TaNbCo2Si2 (P-4m2), +0.75% biaxial strain in the (001) plane by r²SCAN → static ε_r 30
MgPb5SSe5 (P2/m), +4.5% biaxial strain in the (001) plane by PBEsol → lowest optical-branch frequency at the BZ center (negative for an imaginary mode) 13.34 cm-1
Zr2N2Se (No. 194), +1% biaxial strain parallel to (0001) by HISS → volume 15 Å³ per atom
Cu2CdSiSe2Te2 (No. 42) by BLYP → volume 28 Å³ per atom
B5PAsSb3 (No. 160) by r²SCAN (remark: without LO-TO splitting) → highest optical phonon frequency at Γ 752 cm-1
ordered AlAs0.5Sb0.5 (No. 160) by SG4 (remark: without LO-TO splitting) → highest optical phonon frequency at Γ 359 cm-1
CdSb2 (I4122) by PBEsol → volume 31 Å³ per atom
Sn3PtS6Se2 (No. 156) by r2SCAN0+SOC → theoretical energy gap 1.8 eV
Mg2Hf4CN (No. 164) by SCAN → N(E) within ~0.2 eV of E_F 0.510 states/eV per atom
Pb2Sn2SeTe3 (No. 160), +0.5% biaxial strain parallel to (0001) by PBEsol → lowest optical-branch frequency at the BZ center (negative for an imaginary mode) 30.39 cm-1
SrRu2SiP (I4mm) by PBEsol (remark: without LO-TO splitting) → highest optical phonon frequency at Γ 387 cm-1
PtTiCuAl3 (No. 25) by PBEsol → lowest optical-branch frequency at the BZ center (negative for an imaginary mode) 131.7 cm-1, electron-phonon coupling strength λ 0.272, electron mean free path at room temperature 6.902 nm
TiMo5IrAg (No. 25) by PBEsol → lowest optical-branch frequency at the BZ center (negative for an imaginary mode) 89.33 cm-1
AgLaO2 (R-3m) by PBEsol → theoretical minimum direct energy gap 2.966 eV
Cd2Hg2ZnSe5 (R3m), +2.4% biaxial strain in the (10-10) plane, other dimensions held by PBEsol (remark: without LO-TO splitting) → highest optical phonon frequency at Γ 200 cm-1
Al4PAs2Sb (No. 111), ε_[110] = +2.4%, uniaxial by PBEsol → volume 24 Å³ per atom
Ta3P5 (No. 63) by HSE06 → theoretical energy gap 0.0 eV
Mg2In2S3Te2 (No. 164) by DD-r2SCANH → theoretical energy gap 2.3 eV
HfW2N3 (No. 155) by r²SCAN → ab-plane electron-phonon resistivity at room temperature 43.02 μΩ cm, c-axis electron-phonon resistivity at room temperature 70.10 μΩ cm, electron-phonon coupling strength λ 0.774, electron mean free path at room temperature 2.944 nm
CdIn2SnAs4 (No. 121) by rev-vdW-DF2 → C44 30.37 GPa, Poisson's ratio (Voigt–Reuss–Hill average) 0.297, longitudinal sound speed in the polycrystalline material 3.838 km/s, transverse sound velocity v_t of the polycrystalline aggregate 2.061 km/s, elastic Debye temperature θ_D 221.3 K
HfTi2S6 (No. 162), -1.5% (0001) biaxial strain, out-of-plane dimension fixed by B1WC → theoretical minimum direct energy gap 1.570 eV
CsSnSe3 (No. 2) by r²SCAN → theoretical minimum direct energy gap 1.674 eV
LiRhIn2 (No. 225) by HSE06 → theoretical energy gap 0.0 eV
CuMoO4-III (No. 2), -1.5% biaxial strain parallel to (010) by HSE12 (remark: not the ground state) → magnetization M 0.2 μ_B/atom
BaAgGe (P-6m2) by OFR2 → formation energy -0.4 eV/atom
CsKHgTe (No. 216) by PET-OMat-S (machine-learned potential) → bulk modulus B_0 12 GPa
In3GaBNP4 (Cm) by LDA (remark: doubtful: it includes the strain energy of another functional's geometry) → energy of mixing ΔE_mix (reference states: Ga4BNP4 and In4BNP4, both in space group Cm) 6.879 meV/atom
CaAg2Te2 (P-3m1) by PET-OMat-S (machine-learned potential) → volume 28 Å³ per atom
Sc2AuIn (P4/mmm), at 0.5 GPa by PBEsol → volume 20 Å³ per atom
Nb5Ga (No. 10), ε_[100] = +1.5%, uniaxial by LDA → N(E) within ~0.2 eV of E_F 0.875 states/eV per atom
Sn3SiGe4 (Amm2) by LAK (remark: doubtful: it includes the strain energy of another functional's geometry) → formation energy 0.1 eV/atom
BaIn2 (No. 74), -0.75% biaxial strain parallel to (001) by PBEsol → volume 31 Å³ per atom